Computed values

Crystal; Symmetry; Functional; Remark; ΔE_mix vs. I4/mmm Ti2Pd and I4/mmm V2Pd [meV atom⁻¹]
Ti5VPd3; Fmm2; HSE06 hybrid DFT; doubtful: it includes the strain energy of another functional's geometry; 6.190
Ti2V4Pd3; Fmm2; HSEsol; doubtful: it includes the strain energy of another functional's geometry; 32.61